Simulation summary

VMnCo4Si2 (No. 166); r²SCAN; closest V–Co contact distance 2.41 Å; closest Co–Si contact distance 2.42 Å; closest Mn–Co contact distance 2.44 Å
Mg3Co4Si4 (No. 217); r²SCAN; closest Co–Si contact distance 2.13 Å; closest Mg–Si contact distance 2.81 Å
NaRh6Si4 (No. 187); r²SCAN; closest Rh–Si contact distance 2.40 Å; closest Na–Rh contact distance 3.01 Å
Rb2Ce2US6 (No. 12); r²SCAN+rVV10; closest U–S contact distance 2.71 Å; closest Ce–S contact distance 2.85 Å; closest Rb–S contact distance 3.36 Å
Hf3Fe7Co2 (No. 166); r²SCAN; closest Fe–Co contact distance 2.43 Å; minimum Fe–Fe interatomic distance 2.43 Å; closest Hf–Fe contact distance 2.82 Å; closest Hf–Co contact distance 2.83 Å
SrIn2NpF8 (No. 47); r²SCAN; closest Np–F contact distance 2.22 Å; closest Sr–F contact distance 2.50 Å; closest In–F contact distance 2.59 Å
Ba4SrAg2 (No. 11); r²SCAN; closest Sr–Ag contact distance 3.21 Å; closest Ba–Ag contact distance 3.25 Å
V2AtBr5 (No. 5); r²SCAN+U+rVV10; closest V–Br contact distance 2.51 Å; closest V–At contact distance 2.83 Å
Cr2MnB2 (No. 127); r²SCAN; minimum B–B interatomic distance 1.79 Å; closest Cr–B contact distance 2.20 Å; closest Mn–B contact distance 2.23 Å
Ba2SrAlGe2 (No. 72); r²SCAN; closest Al–Ge contact distance 2.65 Å; closest Sr–Ge contact distance 3.20 Å; closest Ba–Ge contact distance 3.30 Å
MgMn4O8 (No. 166); r²SCAN+U; closest Mn–O contact distance 1.91 Å; closest Mg–O contact distance 2.09 Å
Mn2Zn5Ga (No. 55); r²SCAN; closest Mn–Ga contact distance 2.67 Å; minimum Zn–Zn interatomic distance 2.67 Å